Computed values

Compound	Symmetry	Case	Functional	Remark	Result
H3 Pr1	#62	-	r2SCAN	-	ΔH$_{f}$ -0.61 eV/atom
Be3 Ni1	#225	-	r2SCAN	-	density 4.26 g/cm3; cohesive energy of the solid 4.27 eV/atom; total DOS at the Fermi energy 0.287 per eV per atom
Ca1 S1 Sb2 Se3	#62	no spin	r2SCAN+rVV10	-	volume 28.0 Å^3/atom
RbTlFeCrVO5(PO4)	C2/m	-	r2SCAN+U	-	volume 14.5 Å^3/atom
F7 La1 Ru1	#14	-	r2SCAN+rVV10	-	calculated direct band gap 0.66 eV
Ba2CuCoN2	P2/c	-	r2SCAN	-	magnetization M 0.00 μB/atom
C1 Cr1 Hf1 V1	#129	-	r2SCAN	-	volume 13.4 Å^3/atom
MnFeF5	P21/c	-	r2SCAN+U	-	ΔH$_{f}$ -2.75 eV/atom
Ag1 As1 O3	#148	-	r2SCAN	-	shear modulus μ 32 GPa; modulus of elasticity 88 GPa
Fe3 O7 Ta1	#12	-	r2SCAN+U+rVV10	-	density 5.26 g/cm3
Mo2 Nb1 Sc1	#225	-	r2SCAN	the magnetic order is undecided	magnetization M 0.12 μB/atom
Mg1 N1 P1 S2	#76	-	r2SCAN+rVV10	-	volume 23.0 Å^3/atom
Zn2TcO4	C2221	-	r2SCAN	-	maximum local moment m$_{max}$ 1.39 μ_B; μ_0M_s 0.00 T; energy gain of the FM state over the most stable alternative spin configuration -34 meV per magnetic atom
B1 Co1 H4 Pd14 Tl5	#83	-	r2SCAN	-	ΔH$_{f}$ -0.23 eV/atom
Ag1 Cu2 Ni2 Pd3	#115	-	r2SCAN	-	magnetization M 0.28 μB/atom
Br2 I2 Ir1	#12	-	r2SCAN+rVV10	-	magnetization M 0.00 μB/atom